{"compound": "Zr9Hf3O23", "space_group": "P1", "method": "DFT-r2SCAN", "crystallographic density D_x [g cm⁻³]": 6.80, "ΔE vs. competing phases [meV per atom]": 36, "cohesive energy [eV atom⁻¹]": 7.55}